{"compound": "Si: silicon with 1 Ge and 1 Sb added, and 3 Si removed, in charge state −1, structure 1d2239", "method": "PBEsol", "E − E_start [eV]": -0.79}
{"compound": "HfO2: the (−111) surface of monoclinic HfO2 with 1 N and 3 H added, and 2 O removed, structure 06e667", "method": "PBEsol", "E − E_start [eV]": -1.51}
{"compound": "SiC: 4H-SiC with 2 N added and 3 C removed, in charge state +2, structure 4160fc", "method": "r2SCAN", "E − E_start [eV]": -0.37}
{"compound": "InP: InP with 1 Be, 1 Mg and 2 H added, and 2 In removed, structure fbc613", "method": "r2SCAN", "E − E_start [eV]": 0.10}